Simulation summary

Q: What does r2SCAN+rVV10 with HSE06 band edges give for Pm-3m CoGa(110) on I4mm BaSrTi2O6(100) [perovskite (110)] (remark: this method failed a lab check: a barrier's change between two metals on one substrate)?
A: The electron barrier is 0.173 eV and the hole barrier is 3.13 eV.

Q: What does r2SCAN+rVV10 give for Ca(100) [Fm-3m] on top of InVO4(011) [Cmcm]?
A: The shortest distance across is 2.21 Å and the interface dipole is -2.03 eV.

Task: estimate the r2SCAN+rVV10 result for Nb(100) [Im-3m] on top of ZrO2(11-1) [P21/c].
Answer: shortest distance across 2.14 Å and interface dipole -0.174 eV

Task: estimate the r2SCAN+rVV10 result for Pnma Pd3B(001) on F-43m InSb(110) (remark: this method failed a lab check: work of separation).
Answer: work of separation 1.60 J/m²